Computed values

crystal & symmetry & system & functional & energy difference ΔE with respect to the unstrained lattice [meV/atom] & applied uniaxial stress (σ > 0 for tension) [GPa] \\
\hline
Sc$_{8}$Ru$_{6}$CoRh & Cmmm & +1.5% [010] uniaxial strain & PET-OMAD-S (machine-learned potential) & 2.079 & 2.806 \\